{"compound": "VSi2", "space_group": "P6222", "system": "randomly placed interstitial O atoms, 3.2 per 100 lattice sites, begun with parallel moments", "method": "DFT-PBEsol", "remark": "the interstitials may not be on their most stable site", "typical distance from O to the nearest O [Å]": 4.95, "typical distance from O to the nearest V [Å]": 1.95, "typical distance from O to the nearest Si [Å]": 1.78, "typical distance from V to the nearest V [Å]": 3.07, "typical distance from V to the nearest Si [Å]": 2.48, "typical distance from Si to the nearest Si [Å]": 2.47}